First-principles data

r2SCAN+rVV10 run on BaCaPtAl (space group R3m) finished: elastic constant (C11) = 46.4 GPa, elastic constant (C12) = 35.4 GPa, elastic constant (C13) = 11.9 GPa, elastic constant (C33) = 32.5 GPa, elastic constant (C44) = 5.1 GPa, elastic constant (C14) = 3.9 GPa
r2SCAN meta-GGA run on Ta5GaP2 (space group I4/mcm) finished: shear modulus = 119 GPa, Young's modulus = 303 GPa, Poisson ratio = 0.27, density = 13.7 g/cm³, hydrostatic bulk modulus = 217 GPa, universal anisotropy index = 0.03
r2SCAN meta-GGA run on calcium palladium phosphide (Ca2Pd6P) (space group No. 12) finished: bulk modulus = 117 GPa
r2SCAN meta-GGA run on kesterite Ag2ZnGeSe4 finished: bulk over shear modulus = 3.53, longitudinal sound speed = 3.70 km/s, transverse sound speed = 1.68 km/s, mean sound speed = 1.89 km/s, Debye temperature = 193 K, minimum lattice thermal conductivity = 0.46 W/(m K)
r2SCAN meta-GGA run on magnesium silicide (MgSi) (space group No. 63) finished: mean Bader charge (Mg) = 1.58 e, mean Bader charge (Si) = -1.58 e
r2SCAN meta-GGA run on intermetallic Y6Zn2Bi (space group No. 71) finished: electrons per atom (filled shells, Y 4d) = 2.2, band centre from the Fermi level (filled shells, Y 4d) = -1.33 eV, electrons per atom (filled shells, Zn 3d) = 9.9, band centre from the Fermi level (filled shells, Zn 3d) = -7.17 eV, electrons per atom (filled shells, Bi 6s) = 1.6, band centre from the Fermi level (filled shells, Bi 6s) = -11.51 eV
r2SCAN meta-GGA run on La3Al2Sn4 (space group C2/m) finished: elastic constant (C44) = 17.3 GPa, elastic constant (C55) = 19.1 GPa, elastic constant (C66) = 41.8 GPa, elastic constant (C15) = 5.5 GPa, elastic constant (C25) = 0.0 GPa, elastic constant (C35) = -9.4 GPa
r2SCAN meta-GGA run on intermetallic VCrNiPt (space group No. 47) finished: volume = 13.0 Å³ per atom
r2SCAN meta-GGA run on lanthanum yttrium indium carbide (LaY2InC) (space group No. 123) finished: shear modulus = 55.3 GPa, Young's modulus = 132 GPa, Poisson ratio = 0.19, density = 5.73 g/cm³, hydrostatic bulk modulus = 71.7 GPa, universal anisotropy index = 0.11
r2SCAN meta-GGA run on intermetallic Mg3IrIn (space group No. 11) finished: states at the Fermi level = 0.37 per eV per atom
r2SCAN+rVV10 run on C24H32N6O2S4 (space group P-1) finished: mean Bader charge (C) = 0.21 e, mean Bader charge (H) = 0.09 e, mean Bader charge (O) = -1.26 e, mean Bader charge (N) = -0.98 e, mean Bader charge (S) = 0.11 e
r2SCAN meta-GGA run on intermetallic Sc4ZrCu (space group No. 123) finished: interband ε2 (3 eV) = 9.2, interband ε2 (5 eV) = 5.8
r2SCAN meta-GGA run on lanthanum gold indium germanide (La3AuIn3Ge2) (space group No. 189) finished: mean Bader charge (La) = 1.39 e, mean Bader charge (Au) = -1.29 e, mean Bader charge (In) = -0.09 e, mean Bader charge (Ge) = -1.31 e
r2SCAN+U+rVV10 run on TlMnBr2Cl (space group No. 123) finished: field gradient Vzz (Br) = 16.7 ×10²¹ V/m², field gradient's asymmetry (Br) = 0.15, quadrupole coupling size (Br) = 124 MHz, highest NQR line (Br) = 62.4 MHz, field gradient Vzz (Cl) = 10.4 ×10²¹ V/m², field gradient's asymmetry (Cl) = 0.00
r2SCAN+rVV10 run on rubidium potassium mercury chloride (RbKHg2Cl6) (space group No. 15) finished: calculated least direct gap with spin-orbit coupling = 3.25 eV
r2SCAN meta-GGA run on intermetallic Sc5RuIn4 (space group No. 123) finished: net moment = 0.03 μB per atom
r2SCAN meta-GGA run on NaCl-type RhH finished: permittivity at 633 nm (ε1) = -13, permittivity at 633 nm (ε2) = 20
HSE06 hybrid DFT run on CsSnF3 (space group Pnma) finished: calculated least direct gap = 4.74 eV, calculated band gap with spin-orbit coupling = 4.70 eV, calculated least direct gap with spin-orbit coupling = 4.72 eV
r2SCAN+rVV10 run on MgPo2 (space group Pa-3) finished: volume = 32.0 Å³ per atom
HSE06 hybrid DFT run on Ho3Si3O10F (space group P21/c) (remark: 4f levels left out) finished: calculated least direct gap = 7.04 eV
HSE06 hybrid DFT run on magnesium mercury zinc selenide (Mg2HgZnSe4) (space group No. 121) finished: calculated band gap = 2.13 eV
r2SCAN meta-GGA run on Cs2B6H6 (space group No. 225) finished: shear modulus = 5.1 GPa, Young's modulus = 13.7 GPa, Poisson ratio = 0.33, density = 2.55 g/cm³, hydrostatic bulk modulus = 13.8 GPa, universal anisotropy index = 0.00
r2SCAN meta-GGA run on lanthanum indium sulfide (LaIn2S4) (space group No. 63) finished: plasma frequency = 2.81 eV, rms Fermi velocity = 5.40 ×10⁵ m/s, resistivity times mean free path = 35.0 ×10⁻¹⁶ Ω m², lowest plasma frequency = 0.86 eV, highest plasma frequency = 3.62 eV, resistivity times mean free path along best axis = 22.4 ×10⁻¹⁶ Ω m²
r2SCAN meta-GGA run on AgAuF4 (space group I4/mcm) finished: mean Bader charge (Ag) = 0.90 e, mean Bader charge (Au) = 1.51 e, mean Bader charge (F) = -0.60 e
r2SCAN meta-GGA run on Sc4GaSbN (space group Cmcm) finished: nearest neighbours (Sc–N) = 2.16 Å, nearest neighbours (Sc–Ga) = 2.91 Å, nearest neighbours (Sc–Sb) = 2.92 Å
r2SCAN meta-GGA run on YIrB4 (space group Pbam) finished: plasma frequency = 3.12 eV, rms Fermi velocity = 4.70 ×10⁵ m/s, resistivity times mean free path = 24.9 ×10⁻¹⁶ Ω m², lowest plasma frequency = 2.40 eV, highest plasma frequency = 3.45 eV, resistivity times mean free path along best axis = 21.6 ×10⁻¹⁶ Ω m²
r2SCAN meta-GGA run on strontium calcium platinum antimonide (Sr2CaPt4Sb3) (space group No. 115) finished: calculated band gap with spin-orbit coupling = 0.00 eV
r2SCAN meta-GGA run on TlPTeO5 (space group P-1) finished: distance to the next valence band = 0.26 eV
r2SCAN meta-GGA run on Nd2Te4O11 (space group No. 15) finished: electrons per atom (filled shells, Nd 5d) = 1.1, band centre from the valence band top (filled shells, Nd 5d) = -3.17 eV, electrons per atom (filled shells, Te 5s) = 1.3, band centre from the valence band top (filled shells, Te 5s) = -8.06 eV, electrons per atom (filled shells, Te 5p) = 1.9, band centre from the valence band top (filled shells, Te 5p) = -4.16 eV
r2SCAN+rVV10 run on Ag3Cl5F (space group No. 2) finished: calculated band gap = 0.28 eV
r2SCAN meta-GGA run on Sr2Ag2TeSF2 (space group No. 99) finished: electron density of states mass = 0.34 m_e, effective density of conduction states at 300 K = 5e+18 per cm³, distance to the next conduction band = 1.91 eV, hole mass = 0.76 m_e, hole density of states mass = 6.0 m_e, effective density of valence states at 300 K = 3.7e+20 per cm³
r2SCAN meta-GGA run on sodium bismuth vanadium oxide (Na3BiV2O8) (space group No. 14) finished: electrons per atom (filled shells, Bi 6s) = 1.8, band centre from the valence band top (filled shells, Bi 6s) = -7.82 eV, electrons per atom (filled shells, Bi 6p) = 1.2, band centre from the valence band top (filled shells, Bi 6p) = -4.17 eV, electrons per atom (filled shells, V 3d) = 3.0, band centre from the valence band top (filled shells, V 3d) = -3.46 eV